DFT results

When tetragonal RbK2H2F (I4/mmm, no. 139) is calculated with DFT (LDA), the theoretical smallest direct gap is 3.518 eV. When a nanosheet of monoclinic ScSb3Se4Te2 (Pm, no. 6) (1 ML) is calculated with DFT (LDA), the theoretical smallest direct gap is 1.062 eV. When a nanosheet of monoclinic YHSe2 (P21/m, no. 11) (2-layer-thick film) is calculated with r²SCAN+rVV10, the theoretical smallest direct gap is 2.511 eV. We ran DFT-HSE06 on the (100) surface of Pb4Se3Te (Imm2) (6.2 Å film) and found that its theoretical smallest direct gap is 1.472 eV. When a (100)-oriented surface of orthorhombic TlIn4I5 (Immm, no. 71) (film thickness 9.6 Å) is calculated with HSE03, the theoretical smallest direct gap is 2.559 eV. When a (010)-oriented surface of monoclinic SbGaS2Te (Cc, no. 9) (film thickness 9.3 Å) is calculated with N12, the theoretical smallest direct gap is 1.165 eV. We ran HSEsol on a (010)-oriented surface of monoclinic Pb3SSe2 (P21/m, no. 11) (film thickness 8.5 Å) and found that its theoretical smallest direct gap is 1.843 eV. When a (11-20)-oriented surface of rhombohedral RbAlSbH (R3m, no. 160) (film thickness 17.5 Å) is calculated with DFT-HSE06, the theoretical smallest direct gap is 2.043 eV.